Calculated properties

Calculations on NbIrSi in Pnma (constrained to the ZrIrSi lattice) with rSCAN yield a density of states within about 0.4 eV of the Fermi energy of 0.411 states/eV per atom.
With r2SCAN+D3(BJ), we obtain for Hf3STe5 in P3m1 a ΔEf of -1.1 eV atom⁻¹.
With TASK, we obtain for Co6PtGe4 in P3m1 (under biaxial strain of +1.5% in the (0001) plane) a magnetic moment per atom of 0.7 Bohr magnetons per atom.
With TPSS, we obtain for CaY2O4 in Fd-3m (remark: doubtful: it includes the strain energy of another functional's geometry) a ΔEf of -3.4 eV atom⁻¹.
Calculations on ordered Ca3Mo0.5W0.5O6 in R-3 (under uniaxial strain of +2% in the [11-20] direction) with hybrid DFT (HSE06) yield a calculated direct gap Eg,dir of 4.142 eV.
With DFT-LDA, we obtain for CSe2 in P42/mnm (at 2 GPa) an average volume per atom of 23 Å^3/atom.
With r2SCAN+D3(BJ), we obtain for CH7P7O4 in Pc an average volume per atom of 14 Å^3/atom.
Calculations on titanium(III) nitride in P-6m2 (constrained to the MoN lattice) with WC yield a magnetic moment per atom of 0.3 Bohr magnetons per atom.